Calculated properties

Pd1 Si2 Sr2 (C2/m)
functional: DFT-r2SCAN
elastic constant C46: 2.8 GPa

CaLaSbTe (R3m)
functional: r²SCAN+rVV10
me* (DOS): 0.88 m_0
electron effective density of states (Nc) at 300 K: 2.1e+19 cm⁻³
splitting between the lowest and second-lowest conduction bands: 1.57 eV
effective mass of holes: 0.66 m_0
m*_DOS,h: 0.98 m_0
Nv at 300 K: 2.4e+19 cm⁻³

CsSmS2 (P63/mmc)
functional: r²SCAN+rVV10 shifted to the HSE06 gap
ordinary refractive index at 589 nm: 2.31
refractive index n in the crystallographic c direction at λ = 589 nm: 2.23

Ga2 Sr1 Y1 (P4/mmm)
functional: DFT-r2SCAN
mean atoms-in-molecules (AIM) charge on Sr: 1.27 e
mean atoms-in-molecules (AIM) charge on Y: 1.49 e
mean atoms-in-molecules (AIM) charge on Ga: -1.38 e

Ga1 Ir5 Sc6 (Immm)
functional: DFT-r2SCAN
G-modulus: 74.2 GPa
Young's modulus E: 193 GPa
Poisson's ratio: 0.30
density ρ: 10.7 g/cm³
bulk modulus: 161 GPa
A^U: 0.22

Ba1 F1 O2 Sb1 (Cmcm)
functional: DFT-r2SCAN
main component Vzz of the EFG tensor at Ba: -7.47 ×10²¹ V/m²
barium electric field gradient (EFG) asymmetry parameter: 0.48
Ba quadrupolar coupling constant CQ (absolute value): 42.7 MHz
highest pure quadrupole resonance frequency of barium: 22.1 MHz
main component Vzz of the EFG tensor at Sb: -34.6 ×10²¹ V/m²
antimony electric field gradient (EFG) asymmetry parameter: 0.22

Cs3 O4 Rh2 (Cmcm)
functional: DFT-r2SCAN
me* (DOS): 1.5 m_0
electron effective density of states (Nc) at 300 K: 4.4e+19 cm⁻³
energy of the next same-spin conduction band above the lowest conduction band: 0.05 eV
energy of the opposite-spin conduction band minimum above the CBM: 2.12 eV
effective mass of holes: 4.0 m_0
m*_DOS,h: 7.9 m_0

Fr1 O8 (Immm)
functional: DFT-r2SCAN
mh* along c: 16 m_0
hole eff. mass (b direction): 19 m_0
hole mass along the a-axis: 29 m_0

Np3 O12 Te1 Tl2 (P-1), 237Np nuclear gamma resonance (NGR) spectrum
functional: DFT-r2SCAN
mean isomer shift δ with respect to NpAl2: -40 mm/s

Ba1 S2 Sn1 (P2_1/m)
functional: r²SCAN+rVV10
me* (4° from [100]): 0.54 m_0
electron effective mass along b: 0.75 m_0
effective electron mass at 4° to the ab-plane normal: 2.5 m_0

Au1 Cu1 Nb2 S4 (P-3m1)
functional: DFT-r2SCAN
bulk modulus B0: 112 GPa

C2 V3 (P2_1/m)
functional: DFT-r2SCAN
mean atoms-in-molecules (AIM) charge on V: 1.18 e
mean atoms-in-molecules (AIM) charge on C: -1.77 e

Ag2 Ba1 Sc1 Se4 (I222)
functional: r²SCAN+rVV10
mean atoms-in-molecules (AIM) charge on Ag: 0.32 e
mean atoms-in-molecules (AIM) charge on Ba: 1.47 e
mean atoms-in-molecules (AIM) charge on Sc: 1.76 e
mean atoms-in-molecules (AIM) charge on Se: -0.97 e

Ca2AgGe3 (Fmmm)
functional: DFT-r2SCAN
ħω_p: 2.00 eV
square root of the mean-square Fermi velocity: 4.59 ×10⁵ m/s
product of resistivity and mean free path: 58.8 ×10⁻¹⁶ Ω m²
lowest Drude plasma frequency: 1.62 eV
max. plasma freq.: 2.38 eV
figure of merit ρλ along the optimal transport axis: 42.5 ×10⁻¹⁶ Ω m²

Li4PoO4 (Cmcm)
functional: DFT-r2SCAN
hole mass along the a-axis: 1.1 m_0
mh* along c: 2.2 m_0
hole eff. mass (b direction): 3.4 m_0

Pd3Bi2S2 (C2/m)
functional: DFT-r2SCAN
ħω_p: 3.56 eV
square root of the mean-square Fermi velocity: 6.07 ×10⁵ m/s
product of resistivity and mean free path: 25.3 ×10⁻¹⁶ Ω m²
lowest Drude plasma frequency: 2.78 eV
max. plasma freq.: 4.09 eV
figure of merit ρλ along the optimal transport axis: 19.5 ×10⁻¹⁶ Ω m²

C1 Ga3 N3 Si1 (Pm)
functional: DFT-r2SCAN
average Bader volume per Ga atom: 9.4 Å3
average Bader volume per Si atom: 3.9 Å3
average Bader volume per C atom: 16.0 Å3
average Bader volume per N atom: 13.4 Å3

As1 Cr1 O1 W1 (P4/nmm)
functional: DFT-r2SCAN
elastic constant C11: 232 GPa
elastic constant C12: 148 GPa
elastic constant C13: 63.5 GPa
elastic constant C33: 132 GPa
elastic constant C44: 19.3 GPa
elastic constant C66: 97.1 GPa

Ca1 Cu1 Sn1 (Pnma)
functional: DFT-r2SCAN
ε′(633 nm): 8.3
imaginary part of the dielectric function at 633 nm: 16

Ag1 Bi1 In1 (Immm)
functional: r²SCAN+rVV10
calculated VBM–CBM gap: 0.00 eV

Ba3 O7 Rh2 (I4/mmm)
functional: DFT-r2SCAN
small-sphere absorption in water over the 400–700 nm range: 18 μm²/μm³
small-sphere absorption in water over the 700–1350 nm range: 14 μm²/μm³

Cl8 Hf1 Zn2 (C2/m)
functional: r²SCAN+rVV10
calculated VBM–CBM gap: 3.82 eV

2H-LiNbS2 (P6_3/mmc)
functional: DFT-HSE06
calculated VBM–CBM gap: 1.14 eV

Al1 As1 Ba2 Se5 (Pnma)
functional: r²SCAN+rVV10
Al–Se nearest-neighbor distance: 2.34 Å
As–Se nearest-neighbor distance: 2.40 Å
Ba–Se nearest-neighbor distance: 3.35 Å